Calculated properties

1. a free-standing (101) film of 8 cation layers cut from non-polar orthorhombic (Pbcn) ZrO2, indexed on a 5.0 × 5.6 × 5.2 Å cell, bare: r2SCAN+rVV10 (remark: not checked against measurements; the Pbcn crystal isn't quite a minimum; the film left that phase as it relaxed, and what it became depends on the search; the k-mesh can miss a band edge) ionisation energy (mean of both faces) 6.64 eV, electron affinity (mean of both faces) 2.30 eV, calculated band gap (counting any surface states) 4.3 eV
2. a free-standing (001) film of 6 cation layers cut from polar orthorhombic (Pca21) Hf0.5Zr0.5O2, polar axis c, Hf and Zr in alternate planes, 1×2 cell, with 3 × (F⁻ added on the positive face and O replaced by F on the negative face) per 53 Å² cell: r2SCAN+rVV10 (remark: not checked against measurements; it may have no barrier to the lower form; only metastable; the k-mesh can miss a band edge) ionisation energy (polarization's positive face) 7.43 eV, ionisation energy (polarization's negative face) 7.58 eV, electron affinity (polarization's positive face) 3.13 eV, electron affinity (polarization's negative face) 3.28 eV, calculated band gap (counting any surface states) 4.3 eV
3. vacuum-separated HfO2 (001) slab containing 8 cation planes and constructed from the nonpolar orthorhombic structure (space group Pbcn), indexed on a 4.9 × 5.7 × 5.2 Å cell, bare: r2SCAN+rVV10 (remark: the same calculation in HSE06 missed its lab check; the k-mesh can miss a band edge) ionisation energy (from the bulk band edge, mean of both faces) 7.67 eV
4. isolated AlN(10-10) slab of 5 cation planes built from the P6_3mc wurtzite phase, bare: HSE06 on r2SCAN+rVV10 geometries (remark: this method missed its lab check; the k-mesh can miss a band edge) ionisation energy (from the bulk band edge, mean of both faces) 6.85 eV
5. β-Ga2O3(100) slab in vacuum (6 cation layers, bulk space group C2/m), indexed on a 12.2 × 3.0 × 5.8 Å cell, 2×1 cell, with 2 × (O replaced by NH) on each face per 35 Å² cell: r2SCAN+rVV10 (remark: not checked against measurements; sensitive to the arrangement of H; the k-mesh can miss a band edge) ionisation energy (mean of both faces) 5.35 eV, electron affinity (mean of both faces) 2.73 eV, calculated band gap (counting any surface states) 2.6 eV
6. a free-standing (100) film of 12 cation layers cut from anatase (I41/amd) TiO2, bare: r2SCAN+rVV10 (remark: not checked against measurements; the k-mesh can miss a band edge) ionisation energy (face with the higher vacuum level) 7.38 eV, ionisation energy (face with the lower vacuum level) 7.35 eV, electron affinity (face with the higher vacuum level) 4.81 eV, electron affinity (face with the lower vacuum level) 4.79 eV, calculated band gap (counting any surface states) 2.6 eV
7. a free-standing (100) film of 2 cation layers cut from rutile (P42/mnm) GeO2, bare: one-shot HSE06 on r2SCAN+rVV10 orbitals and geometries (remark: not checked against measurements; the film left that phase as it relaxed, and what it became depends on the search; the k-mesh can miss a band edge) ionisation energy (mean of both faces) 9.13 eV, electron affinity (mean of both faces) 4.05 eV, calculated band gap (counting any surface states) 5.1 eV
8. free-standing (110) film of 10 cation layers cut from zinc blende (F-43m) ZnO, indexed on a 4.5 × 4.5 × 4.5 Å cell, bare: one-shot HSE06 on r2SCAN+rVV10 orbitals and geometries (remark: not checked against measurements; the k-mesh can miss a band edge) ionisation energy (mean of both faces) 7.19 eV, electron affinity (mean of both faces) 4.57 eV, calculated band gap (counting any surface states) 2.6 eV